Calculated properties

compound & space group & case & theory & remark & result \\
\hline
α-GaN & - & Ga-site Cd paired with Ga-site Sc, charge 0, spin 1/2, about Cs symmetry, nucleus: Ga with 4 N at 1.89 to 1.96 Å, 3.92 Å from the atom with the most spin, mean of 2 alike & PBEsol on HSE06 geometries & - & nuclear quadrupole coupling constant (NQCC) of gallium-69 -8.48 MHz; ∫(ρ↑ − ρ↓) dV over the atom's Voronoi cell 0.000 electrons \\
one C atom on a free-standing trigonal-prismatic (1H) MoS$_{2}$ monolayer with one missing S in each face at the closest possible spacing & - & at the TS for diffusion through the layer & HSE06-D3(BJ) on r2SCAN+rVV10 geometries & - & calculated HOMO–LUMO gap at the Γ point in a periodic sheet of 79 atoms 1.53 eV \\
Ti$_{2}$CN & I4$_{1}$/amd, #141 & O$_{\mathrm{i}}$ diffusion, stable configuration: substitutional O on the N sublattice plus the ejected N atom & RPBE on rescaled r2SCAN geometries & not checked against measurements; the lowest interstitial has a host atom off its site, which may take a high barrier to reach; in the undisturbed crystal it would dissolve less, bind to vacancies much more strongly and perhaps move faster; reaching this path from the most stable site may cost more & activation barrier for 3D migration neglecting zero-point vibrational energy 1.95 eV; E$_{m}$ for 3D diffusion (incl. r2SCAN ZPE) 1.96 eV \\
elementary step HCOOH* → HCOO* + H* on Cl-covered Ru(0001) with 5.9 preadsorbed Cl atoms per nm² & - & 1.02 nm² of surface per periodic cell & harmonic transition-state theory on rev-vdW-DF2 & this method missed its lab check on clean surfaces' barriers & log10 of the rate constant of the forward reaction in s⁻¹ at 200 °C 10.6; log10 of the rate constant of the forward reaction in s⁻¹ at 300 °C 11.0; log10 of the rate constant of the forward reaction in s⁻¹ at 400 °C 11.3; log10 of the backward rate constant in site⁻¹ s⁻¹ at 300 °C and unit coverages 4.9 \\
amorphous In-Ga mixed oxide with a molar In-to-Ga ratio of 1:5 & - & Ga atom (bonded to 4 O at 1.81 to 1.90 Å), defect-free quenched configuration #4 & LAK on r2SCAN geometries & such values missed their lab check; a learned potential made the glass & C_Q(⁷¹Ga) 16.7 MHz \\
α-Al$_{2}$O$_{3}$ & R-3c, #167 & Al-site Sc, q = -1, S = 1/2, approximately C1 symmetry & PBEsol on HSE06 geometries & - & spin population summed over all Al atoms 0.16 electrons; spin population summed over all O atoms 0.35 electrons; spin population summed over all Sc atoms 0.49 electrons \\
the gas-phase ligand exchange TaH2I3 + SiH4 → TaH3I2 + SiH3I & - & - & ωB97M-V//ωB97X-D3(BJ) & - & transmission coefficient κ (Eckart tunneling, highest TS, 100 °C) 1; transmission coefficient κ (Eckart tunneling, highest TS, 200 °C) 1; transmission coefficient κ (Eckart tunneling, highest TS, 300 °C) 1; transmission coefficient κ (Eckart tunneling, highest TS, 400 °C) 1 \\
4H-SiC & - & Si-site Be paired with Si-site Sc, 4H polytype, charge 0, spin 1/2, on the quasi-cubic site of Si and the quasi-cubic site of Si, about C1 symmetry, nucleus: C with 4 Si at 1.87 to 1.89 Å, 3.62 Å from the atom with the most spin & r2SCAN on HSE06 geometries & - & ∫(ρ↑ − ρ↓) dV over the atom's Voronoi cell 0.027 electrons \\
bare RuO2(110) & - & ordered monolayer of the alcohol C8H18O (R-OH → RO* + H*, R = octyl, H* on a surface anion), 2.55 molecules per nm², 1 per cell & rev-vdW-DF2 & this kind of calculation missed its lab check; r2SCAN+rVV10's magnetism here may be an artefact; without spin, though the layer may be magnetic & coating thickness t (highest atom of the surface before coating to highest atom of the monolayer, H ignored) 5.4 angstrom \\
Pb$_{2}$ZrTiO$_{6}$ & R3m, #160 & Zr-site Pt & DFT (r2SCAN) & - & net atomic charge of Pt from Bader analysis, defect charge state +3 1.96 e; net atomic charge of Pt from Bader analysis, defect charge state +2 1.88 e; net atomic charge of Pt from Bader analysis, defect charge state 0 1.62 e; net atomic charge of Pt from Bader analysis, defect charge state -4 0.08 e \\
Mo(PF$_{3}$)$_{6}$(g) + 4 SiH$_{2}$I$_{2}$(g) → MoSi$_{2}$(s) + 2 SiI$_{4}$(g) + 6 PF$_{3}$(g) + 4 H$_{2}$(g) & - & - & RPBE//rev-vdW-DF2 & this method missed its lab check, putting depositions too far uphill & ΔE$_{el}$ for the reaction 0.71 eV; ΔG$_{rxn}$ (200 °C, each gas at 1 bar) -4.41 eV; ΔG$_{rxn}$ (300 °C, each gas at 1 bar) -5.36 eV; ΔG$_{rxn}$ (400 °C, each gas at 1 bar) -6.30 eV \\
monoclinic ZrO$_{2}$ & P2$_{1}$/c, #14 & O-site F paired with O-site N, charge +1, spin 1/2, on the O site with 3 Zr at a mean 2.09 Å and the O site with 3 Zr at a mean 2.09 Å, about C1 symmetry, nucleus: Zr with 5 O at 2.05 to 2.22 Å, 1 N at 2.13 Å and 1 F at 2.35 Å, 2.13 Å from the atom with the most spin & r2SCAN on HSE06 geometries & this charge is never the stable one; the isotropic part is numerically unsure by about 3 MHz; the isotropic part lacks core polarization; in a test radical the isotropic part was over 25% off the all-electron value & ⁹¹Zr isotropic hyperfine coupling constant 15.8 MHz \\
polar orthorhombic (Pca21) HfO2 with Gd on 12.5% of the cation sites and compensating vacancies on 3.12% of the O sites & - & (111) film at 0% biaxial strain, one quasi-random Hf28Gd4O62 cell & DFT-LDA & not checked against measurements & mean static k value at fixed strain 22.7; static dielectric constant normal to the film at fixed strain 22.4; orientationally averaged ε$_{∞}$ 5.03; long-axis (a) static dielectric constant, strain-clamped 20.0; constant-strain static dielectric constant, b-axis component 23.4; static dielectric constant parallel to the polarization axis c at constant strain 24.8 \\
beta-Si$_{3}$N$_{4}$ & P6$_{3}$/m, #176 & N-site C paired with Si-site Mg, ground-state structure at each charge state q & DFT (r2SCAN) & the pair may not be bound; the supercell may bias an open shell's anisotropy; not checked against measurements & strain derivative of the defect formation energy, dE_f/dε, for biaxial tension in the (001) plane, q = -2, E$_{F}$ at the VBM -263 meV/%; minimum ∂E$_{form}$/∂ε over orientations, uniaxial tension along [100] with lateral relaxation, charge state -2, Fermi level at E$_{v}$ -117 meV/%; max ∂E$_{form}$/∂ε for [100] uniaxial stress, tension positive, maximum taken over orientations, charge state q = -2, ε$_{F}$ = VBM -38 meV/% \\
amorphous HfO2 with 6.7 OH per nm² & - & band of the Hf-Cl stretch of Cl bonded to Hf (the lower in wavenumber of 2 such; one mode per cell) at the reacting site after the step O-HfCl3* + H2O → O-HfCl2(OH)* + HCl (earlier: HfCl4 binds at O-H and loses Cl as HCl), 1.2 nm² cell & rev-vdW-DF2 & not checked against measurements; one small patch, and a learned potential made the glass; the product may have lower forms; less sure, as it couples to atoms that were held & out-of-plane IR intensity per cell 4.6 km/mol \\
SiCl$_{4}$ adsorbed on the Ni/Si-terminated (111) surface of NiSi precovered with Ni at 7.8 nm⁻² & - & 1.16 nm² of surface per periodic cell & rev-vdW-DF2 & this method missed its lab check on clean surfaces & adsorbate binding energy (negative = attractive) -0.87 eV \\
Si(110) with a monolayer of H (one on each outermost Si atom) & - & etch step (*Si)(*SiH)2SiBr + HBr(g) → (*SiH)2SiBr2 + *SiH (HBr breaking the Si-Si back bond), computational cell spanning 1.25 nm² in the surface plane & rev-vdW-DF2//r2SCAN+rVV10 & r2SCAN+rVV10 missed its lab check on barriers & reaction barrier measured from the adsorbed initial state 2.14 eV; transition state energy E$_{TS}$ referenced to the free reactants 1.91 eV; backward activation energy E$_{a}$,b 2.34 eV \\
Cl(ads) on Mo$_{3}$Si(110) (Si termination, N precoverage 11.8 nm⁻²) & - & 1.35 nm² of surface per periodic cell & rev-vdW-DF2 & the surface itself rearranges; the layer rearranges into a higher form than its reference, and a lower one may exist; the layer has a lower arrangement that the search missed; may include a further rebuilding of the surface & adsorbate net charge from Bader charge analysis -0.74 e; work function change upon adsorption, ΔΦ -0.05 eV; highest harmonic wavenumber of the adsorbate 363 1/cm \\
h-BN & P6$_{3}$/mmc, #194 & B-site Al paired with B-site C, at the measured lattice, charge 0, spin 1/2, about C1 symmetry, nucleus: C with 3 N at 1.37 to 1.43 Å, part of the defect and with the most spin & r2SCAN on HSE06 geometries & in a test radical the isotropic part was over 25% off the all-electron value & isotropic ¹³C hyperfine coupling constant 172 MHz; ¹³C anisotropic hyperfine parameter b (A∥ = a + 2b) 67.3 MHz \\
the reaction Al(CH3)3* → Al(CH3)2* + CH3* on Al-terminated Al3Ta(110) precovered with 3.6 N(CH3)2 per nm² & - & 1.4 nm² cell & harmonic transition-state theory on optB88-vdW//rev-vdW-DF2 & the same calculation in rev-vdW-DF2 missed its lab check on clean surfaces' barriers; the layer rearranges into a higher form than its reference, and a lower one may exist; the saddle has no imaginary mode on a rigid slab; the barrier may be too low, as DFT didn't follow the whole path; the saddle is mainly another motion than the bond's breaking & log10 of the backward rate constant in site⁻¹ s⁻¹ at 300 °C and unit coverages 4.4 \\
gaseous AlMe(CF3) & - & name: methyl(trifluoromethyl)aluminium & binary-encounter-Bethe (BEB) theory on G0W0 levels//ωB97X-D3(BJ) & not checked against measurements & total electron ionization cross section at 10 eV 0.205 Å²; total electron ionization cross section at 12 eV 0.536 Å²; total electron ionization cross section at 15 eV 1.25 Å²; total electron ionization cross section at 20 eV 3.32 Å²; total electron ionization cross section at 30 eV 6.81 Å²; total electron ionization cross section at 50 eV 9.99 Å² \\
reaction Al(acac)Cl* → AlCl* + acac* on Al-terminated Ni2Al3(10-11) & - & acac: acetylacetonate & optB88-vdW//rev-vdW-DF2 & the same calculation in rev-vdW-DF2 missed its lab check; no saddle was found on the path & E$_{max}$(proposed path) − E(adsorbed reactant) 1.16 eV \\
ZrI$_{4}$_ads + H_ads → ZrI$_{3}$_ads + HI_ads on the Al-terminated D023-ZrAl$_{3}$(110) surface & - & - & rev-vdW-DF2 & the saddle is only one stage's, and another may be higher; DFT didn't follow the whole path & length of the breaking Zr-I bond in the transition state 3.07 angstrom; d$_{TS}$(I-H), forming bond 1.81 angstrom; imaginary frequency of the transition state (magnitude, rigid slab) 402 1/cm; q$_{Bader}$(ads) at the TS -0.93 e; ΔE$_{ZPE}$‡ for the forward reaction -0.06 eV \\
amorphous In-Zn mixed oxide with a molar In-to-Zn ratio of 1:3 & - & O atom (bonded to 3 In and 1 Zn; 2.75 Å from the defect) at an O vacancy holding one H (charge +1; as H on metal; the missing O was bonded to 1 In and 3 Zn; nearest metals Zn at 1.8 Å, Zn at 2.0 Å, In at 2.4 Å, Zn at 2.5 Å and Zn at 3.0 Å) & DFT (r2SCAN) & not checked against measurements; a learned potential made the glass; without the cell's charged background, about 0.2 eV higher per unit of positive charge; with the core hole its sign may differ & initial-state O 1s core-level shift (CLS) from the mean O binding energy in the defect-free film 0.18 eV; defect-induced initial-state shift in the O 1s binding energy of the same atom 0.29 eV \\